Crystal  Theory  Result
Si hopping along O-Si⁴⁺-O in amorphous SiO2, model B (around 110: Si-O-Si 144° and 135°)  HSE  formation energy relative to the atom in crystalline Si 4.95 eV; energy change in the hop -1.20 eV; migration barrier 0.1 eV
germanium diffusion via the Si²⁺–O–Si⁴⁺ bridge (across site 19, ∠Si–O–Si = 144°) in Si(001)/SiO2 interface model A  HSE06 (CP2K, on relaxed structures, arrangements: 3)  formation energy relative to the atom in crystalline Si 4.80 eV
Si⁰–Si²⁺–Ge hop of a single sulfur atom, with germanium in place of one oxygen, at the model B Si(001)–SiO2 boundary (no. 45, Si–Si = 2.33 Å, Si–O–Si = 149°)  HSE  formation energy relative to the atom in crystalline Si -1.29 eV; energy change in the hop -0.700 eV; migration barrier 1.67 eV
Te migration along the O-Si⁴⁺-O path in amorphous SiO2 (model C, around site 1, Si-O-Si angles 109° and 131°)  r²SCAN (VASP, relaxed, arrangements: 3)  formation energy relative to the atom in crystalline Si 0.38 eV
Si¹⁺–O–Si⁴⁺ hop of boron in model A of the interface between (110) silicon and SiO2 (crossing path 34, Si–O–Si bond angle of 164°) subjected to +0.7% strain  HSE  formation energy relative to the atom in crystalline Si 1.66 eV; energy change in the hop 0.360 eV; migration barrier 0.97 eV
Mg hopping along O-Sn(for Si⁴⁺)-O at a Si(110)/SiO2 interface, model B (around 20: Si-O-Si 138° and 142°)  r²SCAN (VASP, relaxed, arrangements: 3)  formation energy relative to the atom in crystalline Si -6.03 eV
As hopping along Si⁴⁺-O-Si⁴⁺ in amorphous SiO2, model A (across 1: Si-O-Si 119°)  HSE06 (CP2K, on relaxed structures, arrangements: 3)  formation energy relative to the atom in crystalline Si 3.17 eV
Ga hop along Si(II)-O-Si(II) (thick SiO2/Si(001) interface, model E, across site 19, θ(Si-O-Si) = 150°)  HSE06 (CP2K, on a learned potential's structure, spin orbit: False)  formation energy relative to the atom in crystalline Si 3.53 eV